With r2SCAN, we obtain for Cu11NiCa (C2/m, no. 12) a bulk modulus of 128 GPa. With r2SCAN, we obtain for Au6SrGe (R-3m, no. 166) a states at the Fermi level of 0.35 per eV per atom.